First-principles data

- Ti₂PtPdGa₂ (space group P6̄m2): HSE density of states within about 0.4 eV of the Fermi level 0.452 states/eV per atom
- TaIr3 (space group R-3m), Nb substituting for Ta (site 1 of 2), 1 in 12: GGA-PBEsol density of states within about 0.4 eV of the Fermi level 0.410 states/eV per atom
- cubic TiAl₃, Pb_Al center, 1 in 24: HSE density of states within about 0.4 eV of the Fermi level 0.460 states/eV per atom
- Ta5Al (space group P2/m): GGA-PBEsol density of states within about 0.4 eV of the Fermi level 0.932 states/eV per atom
- YPd₅Sn (space group P4/mmm), neutral Vac_Pd center (12-fold site), 28-atom cell: GGA-PBEsol density of states within about 0.4 eV of the Fermi level 0.226 states/eV per atom
- Ca5Bi3 (space group P63/mcm), Cd substituting for Bi, 1 in 12: BEEF-vdW density of states within about 0.4 eV of the Fermi level 0.372 states/eV per atom
- NbPtSi (space group Pnma), Co_Pt center, 12.5% Co: r²SCAN density of states within about 0.4 eV of the Fermi level 0.525 states/eV per atom
- RuBiAs (space group P21/c): LDA density of states within about 0.4 eV of the Fermi level 0.653 states/eV per atom
- LaY₃Si₄ (space group Amm2): GGA-PBEsol density of states within about 0.4 eV of the Fermi level 0.589 states/eV per atom, shear modulus (Hill average) 60.81 GPa, Young's modulus (Hill average) 147.6 GPa, highest zone-centre vibration of the computed cell 380.6 cm⁻¹, energy of mixing from LaSi and YSi in the Cmcm structure 30.29 meV/atom, Poisson's ratio (Hill average) 0.213
- Tl3In3Ga2C6 (space group Pm): GGA-PBEsol density of states within about 0.4 eV of the Fermi level 0.156 states/eV per atom
- TaNbW₂Co₁₂ (space group Pmm2): TM density of states within about 0.4 eV of the Fermi level 0.768 states/eV per atom, spin polarisation near the Fermi level -11.65 %, largest spin moment on one atom 0.588 μB
- SrYSb (space group I4/mmm), P_Sb center, 10% P: r²SCAN density of states within about 0.4 eV of the Fermi level 0.918 states/eV per atom
- ScAg₂Sb (space group P4/mmm), Ta_Sc center, 1 in 8: HSEsol density of states within about 0.4 eV of the Fermi level 0.255 states/eV per atom
- ordered Si₀.₅Sn₀.₅ (space group Fmmm), neutral Vac_Sn center, 32-atom cell: HSE density of states within about 0.4 eV of the Fermi level 0.165 states/eV per atom
- ordered HfSe₁.₇₅Te₀.₂₅ (space group P3m1): optB88-vdW density of states within about 0.4 eV of the Fermi level 0.178 states/eV per atom
- Ag₂TcI₆ (space group R3̄), neutral Liᵢ center, 36-atom cell: HISS density of states within about 0.4 eV of the Fermi level 0.593 states/eV per atom